Computed values

Formula	Symmetry	Method	Result
SnPb4HgSe6	C2	DFT (r2SCAN)	mass density 7.923 g/cm3; average nearest-neighbour interatomic distance 2.916 Å; cell length a 7.472 Å; b lattice parameter 12.89 Å; unit-cell parameter c 7.506 Å; conventional unit cell angle β 109.8 degrees
K2Cu2SiC3	I4mm	hybrid DFT (HSE06)	mass density 2.098 g/cm3; average nearest-neighbour interatomic distance 1.978 Å; cell length a 6.319 Å; unit-cell parameter c 10.68 Å; average C nearest-neighbor distance 1.380 Å; average Si nearest-neighbor distance 1.655 Å
orthorhombic PdPt$_{2}$AgO$_{6}$	Cmmm	DFT (r2SCAN)	mass density 9.924 g/cm3; average nearest-neighbour interatomic distance 2.034 Å; cell length a 7.229 Å; b lattice parameter 10.34 Å; unit-cell parameter c 3.135 Å; mean bond length at the Pt site for 4-fold coordination 2.022 Å
tetragonal ordered ZrSiTe$_{0.5}$Se$_{0.25}$S$_{0.25}$	I4mm	DFT (r2SCAN)	mass density 5.702 g/cm3; average nearest-neighbour interatomic distance 2.708 Å; cell length a 5.106 Å; unit-cell parameter c 18.84 Å; mean bond length at the Se site for 4-fold coordination 2.755 Å; mean bond length at the S site for 4-fold coordination 2.699 Å
monoclinic Ca$_{2}$FeRu$_{3}$Si$_{2}$P$_{2}$	C2	DFT (r2SCAN)	mass density 5.809 g/cm3; average nearest-neighbour interatomic distance 2.448 Å; cell length a 5.742 Å; b lattice parameter 9.665 Å; unit-cell parameter c 5.742 Å; conventional unit cell angle β 90.31 degrees
rhombohedral Al$_{4}$Zr$_{3}$O$_{12}$	R$\bar{3}$	hybrid DFT (HSE06)	mass density 4.802 g/cm3; average nearest-neighbour interatomic distance 1.897 Å; cell length a 5.021 Å; unit-cell parameter c 27.26 Å; mean bond length at the Zr site for 6-fold coordination 2.100 Å
Mn2Ru4SbAs	P4/mmm	DFT (PBEsol)	mass density 10.60 g/cm3; average nearest-neighbour interatomic distance 2.602 Å; mean bond length at the Sb site for 8-fold coordination 2.672 Å; mean bond length at the As site for 8-fold coordination 2.579 Å
rhombohedral BaSr$_{3}$IrS$_{6}$	R$\bar{3}$c	DFT (r2SCAN)	mass density 4.773 g/cm3; average nearest-neighbour interatomic distance 2.654 Å; cell length a 11.35 Å; unit-cell parameter c 14.68 Å; mean bond length at the Ba site for 6-fold coordination 3.050 Å; mean bond length at the Sr site for 6-fold coordination 3.050 Å